- Ti2Sn3S6Se4 (C2/m, #12): rVV10 B0 34 GPa
- Ag3SbO4 (P-43n, #218): MACE-MPA-0 (machine-learned potential) B0 72 GPa
- SrY4Pt4 (C2/m, #12): PET-OMAD-S (machine-learned potential) B0 63 GPa
- RhPt2Cu8 (C2/m, #12): MACE-MPA-0 (machine-learned potential) B0 157 GPa